| Compound | Symmetry | Case | Theory | Remark | Result |
|---|---|---|---|---|---|
| Zr2Pt2GaBi | I-42d | - | WC | doubtful: it includes the strain energy of another functional's geometry | formation energy -0.9 eV/atom |
| Au₃Cu₂ | - | (001)-oriented slab, ~13 Å thick ({111} of the parent tetragonal lattice) | DFT-PBEsol | - | calculated band gap 0.0 eV |
| Ga₂IrSc (110) surface | Cmcm | 7.7 Å thick | r2SCAN+rVV10 | - | calculated band gap 0.0 eV |
| F₆NaPdTl₂ (100) surface | I4/mmm | 8.9 Å thick | DFT-r2SCAN | - | calculated band gap 0.0 eV |
| Ag₅Nb₂S₈Zn | C222 | two widely spaced dopants | DFT-PBEsol | doubtful: the moment doesn't fit the electron count, so bands are partly filled on this k-mesh | calculated widest gap near the Fermi level 1.019 eV; calculated gap between filled and empty levels 0.000 eV |
| TiCoAl2 | P4/mmm | neutral Co-on-Ti antisite, 32-atom cell, from the pure elements | DFT-HSE06 | doubtful: it includes the strain energy of another functional's geometry | formation energy -1.8 eV |
| Al₄Fe₃ | C2/m | - | DFT-PBEsol | - | volume 13 Å³/atom |
| ordered Mg₀.₄Zn₀.₆S (100) surface | I-4m2 | 7.7 Å thick | GAM | - | electron affinity 3.3 eV |
| NiTi₂ (101) surface | I4/mmm | 14.2 Å thick | DFT-HSE06 | doubtful: it includes the strain energy of another functional's geometry | surface energy 2.4 J/m2 |
| As₂SiSr | I-42d | - | DFT-PBEsol | - | elastic constant C13 31.22 GPa; elastic constant C33 46.62 GPa; elastic constant C44 17.86 GPa; Poisson's ratio (Hill average) 0.319; longitudinal speed of sound in a polycrystal 4.133 km/s; transverse speed of sound in a polycrystal 2.130 km/s |
| Cd₅MgTe₆ | P2 | Zn(Cd) center (site 3 of 3), 1 in every 10 substituted | DFT-HSE06 | - | calculated widest gap near the Fermi level 1.806 eV; calculated gap between filled and empty levels 1.806 eV |
| ClFeO₄W | P4/nmm | isolated sheet, 2 monolayers | TASK | not the ground state | largest spin moment on one atom 4.207 μB |